Calculated properties

r2SCAN+rVV10 predicts that the etch step (*Si)2(*SiH)Si(OH) + H2O(g) + H2O(g) → (*Si)2Si(OH)2 + *SiH2 + H2O(g) (H2O breaking the Si-Si dimer bond, with a second H2O as the proton's relay) on one-OH-one-H-per-dimer Si(100)-(2×1) with all OH on the same side of the row (1.18 nm² supercell) has a lower bound on the imaginary frequency of the transition state of 129 cm⁻¹.

LAK ΔSCF on r2SCAN geometries gives a Ga atom (with a share of the trapped electrons; neighbours O at 1.85, 1.87 and 1.90 Å; nearest metal In at 2.80 Å; 1.52 Å from the defect) at an O vacancy holding one H (charge -1; as H on metal; the missing O was bonded to 2 In and 1 Ga; nearest metals Ga at 1.5 Å, In at 1.7 Å, In at 2.3 Å, Ga at 3.8 Å and In at 3.9 Å) in amorphous In-Ga-Zn-O (In:Ga:Zn = 2:1:1) (remark: not checked against measurements; a learned potential made the glass; metals trap two of the electrons, and in HSE06 such forms are almost never as stable as charge +1; without the cell's charged background, about 0.2 eV higher per unit of positive charge) a Ga 2p binding energy relative to the average for gallium in the defect-free film of -0.34 eV.

r2SCAN + spin-orbit coupling gives Sc3RhC4 [C2/m, no. 12] (geometry optimized at the r²SCAN level, axis convention c < a < b) an average Fermi velocity of 3.44 ×10⁵ m/s.

scalar-relativistic Hartree-Fock predicts that a single gas-phase pair of neutral Kr and Sb atoms (lowest electronic state found, relative to the separated-atom limit) (remark: not checked against measurements) has a pair potential V(r) at r = 2.2 Å of 4.786 eV, a pair potential V(r) at r = 2.4 Å of 3.330 eV, a pair potential V(r) at r = 2.6 Å of 2.208 eV, a pair potential V(r) at r = 2.8 Å of 1.346 eV, a pair potential V(r) at r = 3 Å of 0.817 eV and a pair potential V(r) at r = 3.25 Å of 0.433 eV.